{"formula": "OH-terminated α-cristobalite SiO2(101) with 4.9 single Si-OH groups per nm²", "case": "band of the O-H stretch of weakly hydrogen-bonded OH bonded to Si (2 modes per cell) at the reacting site after the step O-H* + SiPh(OMe)3 → O-SiPh(OMe)2* + MeOH, 1.6 nm² surface cell", "xc": "GGA-PBEsol", "remark": "such values missed their lab check in r2SCAN+rVV10; the product may have lower forms", "harmonic vibrational frequency (intensity-weighted average) [cm⁻¹]": 3570}
{"formula": "aminated monoclinic HfO2(001), with 3.8 bridging NH2 and 3.8 bridging OH per nm²", "case": "band of the bend of OH bonded to two Hf (the higher in wavenumber of 2 such; 4 modes per cell), 1.1 nm² cell", "xc": "rev-vdW-DF2", "remark": "such values missed their lab check in r2SCAN+rVV10", "harmonic vibrational frequency (intensity-weighted average) [cm⁻¹]": 1200}
{"formula": "silicon", "case": "substitutional nitrogen atom neighboring a substitutional boron atom, charge -1, C3v symmetry, local vibrational mode: the highest of 2, 2-fold degenerate", "xc": "RPBE at r2SCAN's lattice", "harmonic wavenumber for a supercell of 64 lattice sites with single-k-point sampling [cm⁻¹]": 719}
{"formula": "β-Si3N4(0001) surface terminated with 6.0 NH2 and 6.0 NH per nm²", "case": "band of the rock of CH3 bonded to N (mixed with the rock of CH3 bonded to C; the lower in wavenumber of 2 such; 5 modes per cell) at the reacting site after the step N-H* + Hf(NEtMe)4 → N-Hf(NEtMe)3* + HNEtMe, 1.5 nm² surface cell", "xc": "GGA-PBEsol", "remark": "such values missed their lab check in r2SCAN+rVV10; the product may have lower forms", "harmonic vibrational frequency (intensity-weighted average) [cm⁻¹]": 1069}